DFT results

compound  space group  system  functional  energy relative to the unstrained cell [meV/atom]  mean in-plane stress, positive in tension [GPa]
GeSi2  I-4m2, tetragonal  -2% biaxial strain in the (001) plane  LDA  8.639  -3.444